Simulation summary

Task: estimate the r2SCAN+rVV10 result for the band of the scissor of AsH2 bonded to Ge (one mode per cell) at the reacting site after the step AsH3(g) → AsH2* + H* (at two bonded surface atoms (bare Ge and bare Ge)) on otherwise H-covered Si(110) (1.3 nm² cell) (remark: the product may have lower forms).
Answer: vibrational frequency in the harmonic approximation 978 1/cm and harmonic wavenumber ν̃ of the deuterated analogue (D instead of H) 696 1/cm

Q: What does PBEsol give for the band of the C-H stretch of CH bonded to two C and Ru (10 modes per cell) at the reacting site after the step RuCp2 → Ru(C5H5)* + C5H5* on p(2×2)-O on Ru(0001) at a quarter monolayer in hcp hollows (slab model with a cell area of 1.0 nm²) (remark: such values missed their lab check in r2SCAN+rVV10; the product may have lower forms)?
A: The ω$_{harm}$ (intensity-weighted mean) is 3150 1/cm.

Q: What does DD-PBE0 on HSE06 geometries give for magnesium substituting for aluminum (Mg$_\text{Al}$) in theta-Al$_{2}$O$_{3}$ (charge 0, spin 1/2, on the Al site with 6 O at a mean 1.93 Å, about C1 symmetry, nucleus: Mg with 6 O at 1.96 to 2.12 Å, part of the defect, 2.12 Å from the atom with the most spin) (remark: HSE06, which gave the structure, may spread the hole too far; the isotropic part lacks core polarization)?
A: The A$_{iso}$(²⁵Mg) is 1.78 MHz and the anisotropic ²⁵Mg hyperfine coupling constant b (A∥ = a + 2b) is -0.28 MHz.

Q: What does HSE06 on r2SCAN geometries give for a Zn atom (bonded to 3 O; 3.01 Å from the defect) at an O vacancy holding one H (charge -1; as H on metal; the missing O was bonded to 1 In, 1 Ga and 2 Zn; nearest metals In at 1.7 Å, Zn at 2.1 Å, Zn at 2.2 Å, Ga at 2.6 Å and Ga at 3.5 Å) in amorphous In-Ga-Zn oxide (In:Ga:Zn = 1:1:2) (remark: such values missed their lab check; a learned potential made the glass; metals trap two of the electrons, and in HSE06 such forms are almost never as stable as charge +1)?
A: The electric quadrupole interaction constant C_Q(⁶⁷Zn) is 54.4 MHz.

Q: What does harmonic transition-state theory on optB88-vdW//rev-vdW-DF2 give for dissociation of adsorbed cyclo[CH(O)CHCH$_{2}$CH$_{2}$CHCH] into cyclo[CH(O)CHCHCH$_{2}$CHCH]* and H* on Rh(100) (remark: the same calculation in rev-vdW-DF2 missed its lab check on barriers)?
A: The base-10 logarithm of the forward reaction rate constant in s⁻¹ at 200 °C is 10.5, the base-10 logarithm of the forward reaction rate constant in s⁻¹ at 300 °C is 10.9, the base-10 logarithm of the forward reaction rate constant in s⁻¹ at 400 °C is 11.1 and the log10 of the reverse rate coefficient in s⁻¹ per surface site at 300 °C, for unit coverages of the reacting species is 5.9.

Task: estimate the r2SCAN ΔSCF on r2SCAN+rVV10 geometries result for a surface Hf atom (bonded to 7 O and H; 2.0 Å below the adsorbate-free surface's top heavy atom) beside intact adsorbed SiH3(NEt2) on hydroxylated m-HfO$_{2}$(-111) slab with 2.3 singly coordinated and 2.3 bridge-bonded OH groups per nm² of surface (coverage 0.76 × 10¹⁴ cm⁻²) (remark: its lab check passed, but had no case like this; its calibration, in a metal, may not carry over; less sure for a transition metal in a compound).
Answer: binding energy E$_{b}$ of the hafnium 4f7/2 level with respect to the vacuum level of the surface without adsorbates (calibrated to one measured line) 21.42 eV

Q: What does rev-vdW-DF2//r2SCAN+rVV10 give for the reaction H(g) + CH3* → CH2* + H2(g) (abstraction by a radical) at a surface Si atom on otherwise H-covered 3C-SiC(001)-2×1 (neighbouring Si atom carrying H, lateral cell area 1.52 nm²) (remark: r2SCAN+rVV10 missed its lab check on barriers; a lower path may exist)?
A: The transition-state energy relative to the separated reactants is 0.06 eV and the ΔE‡_rev (adsorbed products) is 0.55 eV.

Task: estimate the r2SCAN on HSE06 geometries result for the carbon-strontium pair (C$_\text{O}$–Sr$_\text{Hf}$) in HfO$_{4}$Zr (#7) (polar orthorhombic phase, Hf and Zr in alternate (001) planes, charge +1, spin 1/2, on the O site with 2 Hf and 2 Zr at a mean 2.19 Å, about C1 symmetry, nucleus: O with 1 C at 1.38 Å, 2 Hf at 2.14 to 2.56 Å and 1 Zr at 2.31 Å, 1.38 Å from the atom with the most spin) (remark: this charge is never the stable one).
Answer: ¹⁷O NQCC -6.77 MHz and Voronoi spin population of the atom 0.086 electrons

Task: estimate the r2SCAN result for a freestanding 3.02-nm-thick (0001)-oriented thin film of MoP (#187) (19 atomic layers, Mo-terminated on both sides, ordered H adlayer of 5.5 atoms/nm² on the top surface, T = 300 K, transport along [11-20], projected onto atomic spheres).
Answer: layer-resolved ballistic conductance fraction (layer 12 from the top, P plane) 0.5 %, layer-resolved ballistic conductance fraction (layer 13 from the top, Mo plane) 8.1 %, layer-resolved ballistic conductance fraction (layer 14 from the top, P plane) 0.6 %, layer-resolved ballistic conductance fraction (layer 15 from the top, Mo plane) 8.8 %, layer-resolved ballistic conductance fraction (layer 16 from the top, P plane) 0.5 % and layer-resolved ballistic conductance fraction (layer 17 from the top, Mo plane) 11.9 %

Task: estimate the HSE06 result for Sn on Ga's site near the interface of amorphous HfO2 on amorphous InGaZnO4 (1.1 Å into the amorphous InGaZnO4 from interface 1, at a site bonded to 5 O) (remark: one site in one model; shallow levels aren't counted; a lower state of another sort isn't counted).
Answer: q for E$_{VBM}$ ≤ E$_{F}$ ≤ E$_{CBM}$ in a-InGaZnO$_{4}$ 1 e

Task: estimate the r2SCAN result for wurtzite ZnO with Na on 25% of the cation sites and In on 25% of the cation sites (stress-free, one quasi-random Zn24Na12In12O48 cell, single domain) (remark: the same calculation in r2SCAN+rVV10 missed its lab check; functionals disagree widely).
Answer: effective piezoelectric coefficient d33,f of a clamped film along c 40.49 pm/V

Q: What does r2SCAN+rVV10 give for the band of the antisymmetric deformation of CH3 bonded to Si (6 modes per cell) at the reacting site before the step O-SiMe3* + InMe3 → O-InMe2* + SiMe4 (earlier: SiMe3(NMe2) binds at O-H and loses NMe2 as HNMe2) on hydroxylated (101) face of α-cristobalite SiO$_{2}$ with 4.9 OH nm⁻² present as single silanols (slab model with a cell area of 1.6 nm²) (remark: such values missed their lab check in r2SCAN+rVV10)?
A: The lowest harmonic frequency in the band is 1434 1/cm, the highest harmonic frequency in the band is 1465 1/cm, the harmonic frequency (E ⊥ surface) is 1460 1/cm and the harmonic vibrational frequency (E ∥ surface) is 1449 1/cm.

Task: estimate the r2SCAN+rVV10 result for S$_{2}$W (#194) (2H phase, stretched in the [10-10] direction, transverse and shear stresses relaxed).
Answer: gap between the layers (at 0% tensile strain) 3.117 Å, gap between the layers (at 1% tensile strain) 3.117 Å, gap between the layers (at 2.5% tensile strain) 3.116 Å, gap between the layers (at 5% tensile strain) 3.110 Å, gap between the layers (at 7.5% tensile strain) 3.102 Å and gap between the layers (at 10% tensile strain) 3.095 Å

Q: What does r2SCAN+rVV10 give for an unsupported ultrathin film of alpha-phase Al$_{2}$O$_{3}$ (corundum, R-3c) consisting of 7 cation layers parallel to (0001) (Miller indices w.r.t. a = 4.8, b = 4.8, c = 13.0 Å, 2 by 2 supercell, clean, 1 V_O and 2 Mg_Al per 78 Å², subsurface dopants (cation layer 2)) (remark: not checked against measurements)?
A: The solution energy (taking up rock-salt MgO and giving off corundum) is 1.539 eV per Mg and the vacuum-level offset of the doped film minus that of the undoped film (dopant-side face relative to the opposite face) is -0.11 eV.

Q: What does ωB97M(2) with measured sublimation enthalpies give for the reaction Co(EtCp)2(g) + 14 NH3(g) → Co(s) + 14 HCN(g) + 23 H2(g) (remark: the same calculation in ωB97M-V missed its lab check)?
A: The enthalpy of reaction at 298 K is 25.95 eV.

Task: estimate the B3LYP-D4/C-PCM result for the second intermediate in the aqueous cleavage of the Ti-O bond of Ti(OSiH3)2(OH)-OSiH3 (a cluster model of a silicate of Ti) by HF2⁻ (3 further explicit waters, etchant at 1 mol/L, a path on which the metal first binds the new group; at this point: with the bond whole and a new group other than water on the metal).
Answer: length of the Ti–O bond to the leaving group 1.850 angstrom

Task: estimate the r2SCAN result for aluminum substituting for yttrium (Al$_\text{Y}$) in cubic O$_{3}$Y$_{2}$ (#206) (charge 0, C2 symmetry, atom: the defect's Al, with 4 O as neighbours).
Answer: Einstein frequency along the stiffest axis (all other atoms fixed) 418 1/cm, single-atom vibrational frequency along the axis of intermediate stiffness with all other atoms frozen 406 1/cm and ν̃_E (softest axis, all other atoms fixed) 398 1/cm

Q: What does r2SCAN on HSE06 geometries give for B on N's site next to Mg on B's site in h-BN (P63/mmc) (at the measured lattice, charge 0, spin 1/2, about C1 symmetry, nucleus: Mg with 3 N at 1.92 to 2.15 Å, part of the defect, 2.28 Å from the atom with the most spin)?
A: The ²⁵Mg nuclear quadrupole coupling constant is 19.4 MHz and the Voronoi spin population of the atom is 0.072 electrons.

Task: estimate the PBEsol result for randomly placed Ti atoms on Cu sites in Cu (Fm-3m) (2.9 per 100 lattice sites).
Answer: r.m.s. atomic displacement √⟨u²⟩ relative to the lattice sites 0.04 angstrom and largest principal strain against the perfect crystal at equal volume, in any cell, uncertain by up to 2 points 1.1 %

Q: What does HSE06 on r2SCAN geometries give for an In atom (bonded to 6 O; 3.01 Å from the defect) at interstitial H (charge -1; as H on metal; nearest metals In at 1.8 Å, In at 2.6 Å, In at 2.9 Å, In at 3.0 Å and In at 3.1 Å) in amorphous In-Ga-Zn oxide (In:Ga:Zn = 10:1:1) (remark: such values missed their lab check, which had only other elements; a learned potential made the glass; the structure isn't a minimum in HSE06; usually not the lowest form at this charge)?
A: The C_Q(¹¹⁵In) is 233 MHz.

Q: What does transition-state theory with Eckart tunneling on r2SCAN-D4//ωB97X-D3(BJ) give for the gas-phase ligand exchange GeH3CH3 + Al(CH3)3 → GeH2(CH3)2 + AlH(CH3)2 (remark: not checked against measurements)?
A: The log₁₀ of the rate coefficient in cm³ molecule⁻¹ s⁻¹ at 100 °C in the high-pressure limit is -27.9, the log₁₀ of the rate coefficient in cm³ molecule⁻¹ s⁻¹ at 200 °C in the high-pressure limit is -25.1, the log₁₀ of the rate coefficient in cm³ molecule⁻¹ s⁻¹ at 300 °C in the high-pressure limit is -23.2 and the log₁₀ of the rate coefficient in cm³ molecule⁻¹ s⁻¹ at 400 °C in the high-pressure limit is -21.9.

Task: estimate the PBEsol result for amorphous Co65W35 (melt-quenched, begun with parallel moments) (remark: not fully relaxed; a learned potential made the glass).
Answer: mean magnitude of the local magnetic moments 0.18 μB and maximum local moment size 1.43 μB

Task: estimate the DD-r2SCAN result for nitrogen substituting for oxygen (N$_\text{O}$) in rutile GeO$_{2}$ (M$_{tot}$ = 0 μ_B at q = +5, M$_{tot}$ = 1 μ_B at q = +4, metastable state at q = +5) (remark: it has rearranged away from the named sites; the same atoms are lower as another defect; an unsure charge correction; such barriers missed their lab check, and real ones can be far lower).
Answer: Marcus barrier for electron capture in charge state +5 1.19 eV, classical barrier for hole capture at charge state +4 (configuration-coordinate diagram) 0.23 eV and Marcus-theory energy barrier to hole capture, initial charge +4 0.22 eV

Task: estimate the HSE06 result for oxygen interstitial near the interface between monoclinic HfO$_{2}$(001) and amorphous SiO$_{2}$ (0.3 Å into the monoclinic HfO2 from interface 2, bonded to 2 O at charge +2, bonded to 2 Hf + 1 Si at charge -2) (remark: one site in one model; a metastable level; this method missed its lab check; includes rebonding).
Answer: ε$_{opt}$(-1→-2) above the m-HfO$_{2}$ VBM 4.33 eV, lattice relaxation energy following the vertical -1 → -2 transition 2.11 eV, ε$_{opt}$(-2→-1) above the m-HfO$_{2}$ VBM 0.70 eV, lattice relaxation energy following the vertical -2 → -1 transition 1.52 eV and mass-weighted distortion ΔQ (-1/-2) 6.8 amu^½ Å

Q: What does r2SCAN with HSE06 band edges give for arsenic substituting for oxygen (As$_\text{O}$) in O$_{6}$Pb$_{2}$TiZr (#160) (at the 9b position, nearest neighbors 1 Zr, 1 Ti and 1 Pb, mean distance 2.19 Å) (remark: a further charge may be stable; this method missed its lab check)?
A: The highest stable charge q is 7 e.

Q: What does r2SCAN with semicore states give for a Ga atom (bonded to 4 O at 1.81 to 1.86 Å) (the lower in coupling of 2 such) in amorphous Ga-Zn oxide (Ga:Zn = 5:1) (defect-free, quenched sample 4) (remark: such values missed their lab check; a learned potential made the glass)?
A: The ⁷¹Ga C_Q is -23.6 MHz.

Task: estimate the r2SCAN+rVV10 result for the band of the Al-O stretch of OH bonded to Al (mixed with the bend of OH bonded to Al; motion of the slab's own bonds; the higher in wavenumber of 2 such; 2 modes per cell) on (3 OH + H$_{2}$O)/AlN(0001) with one adsorbate atop every surface Al (slab model with a cell area of 1.0 nm²) (remark: the slab has an unscreened polarization field; noisy force constants).
Answer: lowest harmonic frequency in the band 788 1/cm, highest harmonic frequency in the band 806 1/cm, harmonic frequency (E ⊥ surface) 791 1/cm and harmonic vibrational frequency (E ∥ surface) 801 1/cm

Task: estimate the PBE0-D3(BJ)//ωB97X-D3(BJ) result for the reactant complex of the gas-phase abstraction MoH2(EtCp)2 + CH3 → MoH2(cyclo[C(CHCH3)CHCHCHCH])(EtCp) + CH4 (spin doublet) (remark: not checked against measurements).
Answer: ΔH(298 K) relative to separated reactants -5.3 kJ mol⁻¹

Q: What does harmonic transition-state theory on r2SCAN+rVV10//rev-vdW-DF2 give for SiHCl$_{3}$* → SiCl$_{3}$* + H* on the Si-terminated CoSi$_{2}$(111) surface with 1.8 PF$_{3}$/nm² preadsorbed (periodic surface cell of 1.12 square nanometres) (remark: the same calculation in rev-vdW-DF2 missed its lab check on clean surfaces' barriers; DFT didn't follow the whole path; may be too fast, as any rise to the separated fragments isn't counted)?
A: The base-10 logarithm of the forward reaction rate constant in s⁻¹ at 200 °C is 7.5, the base-10 logarithm of the forward reaction rate constant in s⁻¹ at 300 °C is 8.3, the base-10 logarithm of the forward reaction rate constant in s⁻¹ at 400 °C is 8.9 and the decadic logarithm of the reactive sticking coefficient at 300 °C in the absence of blocking by the layer is -3.7.

Task: estimate the PBEsol on r2SCAN geometries result for cobalt substituting for aluminum (Co$_\text{Al}$) in AlOs (#221) (remark: not checked against measurements).
Answer: solution energy of Co relative to bulk Co and bulk Al 1.58 eV

Task: estimate the RPBE on rescaled r2SCAN geometries result for a freestanding 0.44-nm-thick (101)-oriented thin film of Al$_{3}$Zr (#139) (D0₂₃ structure, symmetric Al-terminated slab of 9 layers, cut 0.49 Å above the next Al atomic plane) (remark: the relaxation wasn't fully converged; functionals differ widely on its moments).
Answer: maximum atomic magnetic moment 0.00 μB

Task: estimate the r2SCAN+rVV10 result for a shorted capacitor of wurtzite Zn0.67Mg0.33O (0001) between Ta(110) electrodes (8 cation planes thick, ordered alloy with zigzag chains of the rarer cation, bcc Ta strained to fit the film, single domain) (remark: not checked against measurements).
Answer: mean cation–anion relative polar displacement along the plane normal in the bulk 0.61 angstrom